Simulation summary

B3LYP-D4/C-PCM with no outer waters run on aqueous-phase [SrF(OH)(H2O)6], distorted dodecahedral, singlet finished: bond distance between Sr and F = 2.510 Å, bond length R(Sr–OH) = 2.471 Å, shortest Sr–O(water) distance = 2.610 Å, max. strontium–water bond length r(Sr–Ow) = 2.771 Å